{"formula": "Si_Al substitutional defect at the 180° DW on (21-30) in wz-AlN", "case": "an IDB* with a kink every 2½ cells, whose step moves those kinks, at -2% biaxial strain across the polar axis, charge +1, one defect per 81 Å² of wall", "xc": "r2SCAN+rVV10", "remark": "not checked against measurements; uncorrected for its images' field, which can attract the wall", "E_bind (defect–wall, positive when attractive) [eV]": 0.105, "abs(ΔE) between the two domains [eV]": 0.000}
{"formula": "Al in place of Hf at the head-to-tail 90° domain wall on (011) in polar orthorhombic (Pca21) HfO2", "case": "a twin that exchanges b and c, by the operation (a,c,b), charge -1, defect at (0, 0, 0) of the non-polar parent's cell, one defect per 74 Å² of wall", "xc": "r2SCAN+rVV10", "remark": "not checked against measurements; the periodic cell distorts the wall's potential step; the wall slides freely from some places; uncorrected for its images' field, which can attract the wall", "E_bind (defect–wall, positive when attractive) [eV]": 0.326}
{"formula": "wurtzite AlN with Sc on an Al site paired with a vacant N site at the 180° domain wall on (21-30)", "case": "an IDB* with a kink every 2½ cells, whose step moves those kinks, charge +1, defect at (0.333, 0.667, 0) and (0.333, 0.667, 0.5) of the non-polar parent's cell, one defect per 82 Å² of wall", "xc": "LDA on r2SCAN+rVV10 geometries", "remark": "not checked against measurements; uncorrected for its images' field, which can attract the wall", "E_bind (defect–wall, positive when attractive) [eV]": 0.256, "abs(ΔE) between the two domains [eV]": 0.189}
{"formula": "Al in place of Zr paired with a vacancy of O at the 180° domain wall on (100) in polar orthorhombic (Pca21) ZrO2", "case": "with the tetragonal pattern reversed and the polar layers in register, charge +1, defect at (0, 0, 0) and (0.25, -0.25, 0.25) of the non-polar parent's cell, 3-fold O site, one defect per 51 Å² of wall", "xc": "LDA on r2SCAN+rVV10 geometries", "remark": "not checked against measurements; the defect changes its form as the wall passes; a layer can be half reversed, so the wall's places are only nominal; uncorrected for its images' field, which can attract the wall", "E_bind (defect–wall, positive when attractive) [eV]": 0.883}